crystal  theory  remark  result  measured
C2/m TaAs2(100) on R-3m Sr2NI(0001)  r2SCAN+rVV10 with HSE06 band edges  this method failed a lab check: a barrier's change between two metals on one substrate  barrier height Φ_Bn 0.89 eV; barrier height Φ_Bp 1.91 eV  -
cubic ZrN(100)/tetragonal CdGeAs2(110) Schottky contact  r2SCAN+rVV10 with HSE06 band edges  this method failed a lab check: a barrier's change between two metals on one substrate  barrier height Φ_Bn -0.12 eV; barrier height Φ_Bp 0.58 eV  -
A15 Nb3Au(110)/orthorhombic Ca2Ga2O5(010) Schottky contact  r2SCAN+rVV10 with HSE06 band edges  this method failed a lab check: a barrier's change between two metals on one substrate  barrier height Φ_Bn 1.12 eV; barrier height Φ_Bp 2.89 eV  -
Li/InAlAs2(001)  r2SCAN with HSE06 band edges  this method failed a lab check: a barrier's change between two contacts on one III–V crystal; this method failed a lab check: a barrier's change between two nitrides or other such compounds on Si or Ge  barrier height Φ_Bn -0.14 eV; barrier height Φ_Bp 1.50 eV  -
GaSb with an a-Sr0.6B0.4O0.73N0.31 overlayer  r2SCAN with hybrid band edges  a learned potential made the glass; this method failed its lab check  conduction band offset (insulator minus the semiconductor) 1.733 eV; valence band offset (barrier for holes from the semiconductor into the insulator) 2.643 eV  -
NbC/Ga2AsSb(110)  r2SCAN with HSE06 band edges  this method failed a lab check: a barrier's change between two contacts on one III–V crystal; this method failed a lab check: a barrier's change between two nitrides or other such compounds on Si or Ge  barrier height Φ_Bn 0.07 eV; barrier height Φ_Bp 0.34 eV  -
fcc Au(111)/hexagonal ZnO(11-20) Schottky contact  r2SCAN+rVV10 with HSE06 band edges  this method failed a lab check: a barrier's change between two metals on one substrate  barrier height Φ_Bn 0.59 eV; barrier height Φ_Bp 1.93 eV  Au on ZnO: Schottky barrier for electrons = 0.67 eV ((000-1) face, n-type, oxygen/helium plasma-cleaned, cooled in vacuum, ideality factor 1.866)
CuSe2/AlN(0001)  r2SCAN with HSE06 band edges  this method failed its lab check  barrier height Φ_Bn 2.66 eV; barrier height Φ_Bp 2.95 eV  -
Gd/AlP(001)  r2SCAN with HSE06 band edges  this method failed a lab check: a barrier's change between two contacts on one III–V crystal; this method failed a lab check: a barrier's change between two nitrides or other such compounds on Si or Ge; 4f levels left out  barrier height Φ_Bn 0.26 eV; barrier height Φ_Bp 2.00 eV  -
Ti3Pt5/Si(111)  r2SCAN with HSE06 band edges  this method failed its lab check  barrier height Φ_Bn 0.72 eV; barrier height Φ_Bp 0.40 eV  -
Fm-3m Rh(111) on Aea2 Si2CN4(100)  r2SCAN+rVV10 with HSE06 band edges  this method failed a lab check: a barrier's change between two metals on one substrate  barrier height Φ_Bn 3.38 eV; barrier height Φ_Bp 2.39 eV  -
YRh5/Si(001)  r2SCAN with HSE06 band edges  this method failed its lab check  barrier height Φ_Bn 0.59 eV; barrier height Φ_Bp 0.53 eV  -